DFT results

Formula & Symmetry & System & Method & Ionization potential [eV] \\
\hline
TlKO & C2/m & (001) slab, outermost layer K, subsurface O, from the bulk band edges & HSE06 & 2.9 \\
RbVO2(SeO4)·3H2O & P21 & (100) surface, ending in O (out of OSe) over H (out of OH), O (out of OH), O, Se (out of OSe) and H, from the bulk band edges & HSE06 & 8.7 \\
NaInGe2O6 & C2/c & (110) surface, ending in O over InO, from the bulk band edges & HSE06 & 8.5 \\
NaSbF$_{6}$ & Fm$\bar{3}$m & (110) slab, outermost layer 2 F, subsurface NaSbF$_{2}$, from the bulk band edges & r2SCAN & 10.5 \\
BaYF5 & C2/c & (001) surface, ending in F over F and BaYF, from the bulk band edges & r2SCAN & 8.8 \\
IrSc$_{6}$O$_{12}$ & R$\bar{3}$ & (10$\bar{1}$1) slab, outermost layer 2 O, subsurface Sc, from the bulk band edges & HSE06 & 7.5 \\
BiAuCaSr & F$\bar{4}$3m & (111) slab, outermost layer a half-occupied layer of Au, subsurface Ca, from the bulk band edges & r²SCAN+rVV10 & 3.3 \\
PbCrO$_{4}$B & Pnma & (101) slab, outermost layer B, subsurface Pb, from the bulk band edges & r²SCAN+U & 5.1 \\
Hf2Pd2InSb & I-42d & (001) surface, ending in half a plane of Pd over Hf2InSb, from the bulk band edges & HSE06 & 4.3 \\
Bi$_2$AlSe$_2$BrCl$_4$(010) & P$\bar{1}$ & Cl termination above half a layer of Br and Bi, from the bulk band edges & r²SCAN+rVV10 & 6.6 \\
Mg$_{2}$BaSe$_{3}$ & Immm & (010) slab, outermost layer Mg2BaSe3, subsurface Mg2BaSe3, from the bulk band edges & r²SCAN+rVV10 & 5.0 \\
WRb$_{2}$S$_{4}$ & Pnma & (101) slab, outermost layer 2 S, subsurface Rb, from the bulk band edges & r²SCAN+rVV10 & 5.7 \\